[transition-state theory on optB88-vdW//r2SCAN+rVV10] hydroxylated m-HfO2(-111) (2.3 terminal OH/nm², 2.3 bridging OH/nm²), reaction O-H* + HfCl4 → O-HfCl3* + HCl at a full inhibitor layer of (dimethylamino)trimethylsilane (bound by SiMe3(NMe2) + H* → SiC3H9* + C2H7N; 3.1 per nm²), less one molecule per cell,, 1.31 nm² supercell, gas pressure 10 Pa (remark: not checked against measurements; from a constrained structure, not a true saddle; the reference layer relaxed to a lower form; with estimated vibrations): Arrhenius activation energy of the reaction from the adsorbed state (250 °C) = 1.34 eV, log10 of the rate constant of the reaction from the adsorbed state in s⁻¹ (250 °C) = 0.8, log10 of the reaction probability per collision (250 °C) = 0.0
[transition-state theory on r2SCAN+rVV10] clean TiN(100) surface, reaction [C2H2N3]* + Mo(CO)6 → [C2H2N3]Mo(CO)5* + CO at a full inhibitor layer of 1,2,4-triazole (bound by triazole → C2H2N3* + ½ H2; 5.6 per nm²), less one molecule per cell,, 1.78 nm² supercell, gas pressure 10 Pa (remark: not checked against measurements; from a constrained structure, not a true saddle; with estimated vibrations): Arrhenius activation energy of the reaction from the adsorbed state (250 °C) = 1.54 eV, log10 of the prefactor of the reaction from the adsorbed state in s⁻¹ (250 °C) = 10.6, log10 of the rate constant of the reaction from the adsorbed state in s⁻¹ (250 °C) = -4.2, log10 of the reverse rate constant in s⁻¹ (250 °C) = 5.3, log10 of the reaction probability per collision (250 °C) = -12.6
[transition-state theory on r2SCAN+rVV10] methylated amorphous SiO2 as a model for SiOCH, with 2.8 Si–CH3 nm⁻² and 1.4 OH nm⁻², reaction O-H* + Mn(iPr-amd)2 → O-Mn(iPr-amd)* + HiPr-amd (Mn(iPr-amd)2 = bis(N,N'-diisopropylacetamidinato)manganese) at a full inhibitor layer of (dimethylamino)trimethylsilane (bound by SiMe3(NMe2) + H* → SiC3H9* + C2H7N; 0.7 per nm²), 1.45 nm² supercell, gas pressure 10 Pa (remark: not checked against measurements; from a constrained structure, not a true saddle; one patch of a glass that a learned potential made; the slab may have a lower form; with estimated vibrations): Arrhenius activation energy of the reaction from the adsorbed state (250 °C) = 0.27 eV, log10 of the prefactor of the reaction from the adsorbed state in s⁻¹ (250 °C) = 9.3, log10 of the rate constant of the reaction from the adsorbed state in s⁻¹ (250 °C) = 6.7, log10 of the reverse rate constant in s⁻¹ (250 °C) = 3.0, log10 of the forward rate per site in s⁻¹, ignoring the reverse reaction (250 °C) = -0.9
[transition-state theory on rev-vdW-DF2//r2SCAN+rVV10] bare Cu(111) slab, reaction HfCp(OMe)3 → Hf(C5H5)(OMe)2* + OMe* (HfCp(OMe)3 = (cyclopentadienyl)trimethoxohafnium) at a full inhibitor layer of acetic acid (bound by AcOH → C2H3O2* + ½ H2; 6.7 per nm²), less one molecule per cell,, 1.48 nm² supercell, gas pressure 10 Pa (remark: not checked against measurements; the inhibitors move aside, over an unknown barrier; with estimated vibrations): Arrhenius activation energy of the reaction from the adsorbed state (250 °C) = 1.15 eV, log10 of the rate constant of the reaction from the adsorbed state in s⁻¹ (250 °C) = -0.6, log10 of the reverse rate constant in s⁻¹ (250 °C) = 2.0, log10 of the forward rate per site in s⁻¹, ignoring the reverse reaction (250 °C) = -9.9